First-principles data

CsMg4B3N6 (P21/c) / HSE06 hybrid DFT / computed bandgap energy: 3.6 eV
BaCaSi (Pnma, No. 62) / HSE06 hybrid DFT / computed E_g^dir: 0.67 eV
MoReON3H2 (Pm, No. 6) / r2SCAN+rVV10 / mass density: 7.77 g/cm³ / energy relative to competing phases: -38 meV/atom / energy of cohesion: 5.19 eV per atom
YBe2B13 (C2/m, No. 12) / r2SCAN meta-GGA / modulus of elasticity in shear: 177 GPa / tensile modulus: 406 GPa
SrCa15SmCu31O64 (P1, No. 1) / r2SCAN+U (remark: 4f moments left out) / magnetization M: 0.0 μB/atom
Rb2RuBr6 (Fm-3m, No. 225) / HSE06 hybrid DFT / computed E_g^dir: 1.67 eV
SnB4O7 (P-1, No. 2) / r2SCAN meta-GGA / magnetization M: 0.0 μB/atom
Na2MoO4 (Fd-3m, No. 227) / r2SCAN+rVV10 / bulk modulus: 64 GPa
Mg2Zr5Ta2N10 (R-3m, No. 166), (0001) face / r2SCAN meta-GGA / surface formation energy: 0.0 J m-2
AlSiS3 (R-3) / r2SCAN+rVV10 / energy of exfoliation: 18.1 meV/Å^2
GdZr6TaO16 (I-4m2, No. 119) / r2SCAN meta-GGA / volume: 11 Å^3/atom
Tl4Cu5Sc9S18 (P31m, No. 157) / r2SCAN+rVV10 / modulus of elasticity in shear: 24 GPa / tensile modulus: 60 GPa
Ta2Mo2O11 (R-3m, No. 166) / r2SCAN meta-GGA / bulk modulus: 48 GPa
Mn2Ga3Se6 (C2/m, No. 12) / r2SCAN+rVV10 / mass density: 4.91 g/cm³ / energy relative to competing phases: 85 meV/atom / energy of cohesion: 3.63 eV per atom
zinc-blende MgS, face: (0 0 1) / r2SCAN+rVV10 / E_surf of the energetically most favourable (001) termination: 1.21 J m-2
ThNiAuGaAl (P4/nmm, No. 129) / r2SCAN meta-GGA / mass density: 10.55 g/cm³ / energy relative to competing phases: 72 meV/atom / energy of cohesion: 4.76 eV per atom / DOS at the Fermi level: 0.60 per eV per atom